Simulation summary

* Ag2RuBr6 [R-3]: LDA max. atomic spin moment ms 1.176 μB
* cubic Ba2TbSbO6 [Fm-3m]: PBEsol max. atomic spin moment ms 5.787 μB
* CuCoCl3I [P1]: HSE12 max. atomic spin moment ms 2.625 μB
* DyAgTe2 [P-421m], (100) surface, 3.5 Å film: r2SCAN max. atomic spin moment ms 4.653 μB
* CmCdO2 [P4/mmm]: r2SCAN max. atomic spin moment ms 6.578 μB
* tetragonal NiAsO4 [I4_1md], (100) face, film thickness 9.3 Å: PBEsol max. atomic spin moment ms 0.791 μB
* orthorhombic Na12Np4O15N [Cmm2]: r2SCAN max. atomic spin moment ms 2.261 μB
* monoclinic MnN2Cl2 [C2/m]: r2SCAN (remark: not the ground state) max. atomic spin moment ms 4.574 μB
* Rb2MnCu2Te4, (110)-oriented film, slab thickness of about 8 Å, indexed in the ordered cell, Te atoms nearest the surface replaced with S: PBEsol max. atomic spin moment ms 2.887 μB
* trigonal BaMnP2Se8 [P-3], (10-10) face, film thickness 10.5 Å: EV93 max. atomic spin moment ms 3.198 μB
* monoclinic MnBiS2Br [C2/m], (100) face, film thickness 12.5 Å: PBEsol (remark: not the ground state) max. atomic spin moment ms 4.269 μB
* GdZnAsO [P4/nmm]: LDA+U max. atomic spin moment ms 6.863 μB
* KOsF6 [R-3m]: HSE06 max. atomic spin moment ms 1.484 μB, median optical excitation energy 10.98 eV
* rhombohedral ZnMn2SnO6 [R3]: SCAN+rVV10 max. atomic spin moment ms 4.310 μB
* rhombohedral VInO3 [R3c]: HSE06 max. atomic spin moment ms 1.870 μB
* 2H-CuAlO2 [P63/mmc], Ta substituting for Cu, 12.5% Ta: r2SCAN (remark: doubtful: differences from other cells or methods may come from unequal k-meshes, smearings or other settings) max. atomic spin moment ms 0.581 μB
* Cs2Sb [Pnma], neutral Sb vacancy (11-fold site), 48-atom cell: revPBE0 (remark: doubtful: the result may have an error that comes from the set-up or the analysis) max. atomic spin moment ms 0.073 μB
* InCdGaF6 [P312], O substituting for F, 1 in 18: r2SCAN (remark: doubtful: the result may have an error that comes from the set-up or the analysis) max. atomic spin moment ms 0.164 μB
* hexagonal La3NiAlS7 [P6_3]: optB88-vdW (remark: not the ground state) max. atomic spin moment ms 1.203 μB
* triclinic CuNb2O6 (copper niobate) [P-1], (100) face, film thickness 10.9 Å: PBEsol (remark: not the ground state) max. atomic spin moment ms 0.599 μB
* monoclinic MgFeF4 [C2/c]: r2SCAN+rVV10 max. atomic spin moment ms 3.567 μB
* monoclinic VSnSe4 [P2/m]: HSEsol max. atomic spin moment ms 1.378 μB
* tetragonal Cs4RhO4 [I4/m], (100) face, film thickness 8.6 Å: r2SCAN+D3(BJ) (remark: not the ground state) max. atomic spin moment ms 1.443 μB
* monoclinic NaMg15C24 [Cm]: mBEEF (remark: doubtful: the moment doesn't fit the electron count, so bands are partly filled on this k-mesh) max. atomic spin moment ms 0.079 μB